First-principles data

- Ag_6/Si(100)-p(2×2), clean, asymmetric dimers, minimum-energy configuration found, non-reacted with the surface: HSE06+D3(BJ)//r2SCAN+rVV10 (remark: the same calculation in r2SCAN+rVV10 missed its lab check; the program warned about an electronic state) binding energy per atom relative to free atoms (positive = bound) 2.79 eV, energy cost of dividing into two surface-bound clusters with 4 and 2 atoms 0.76 eV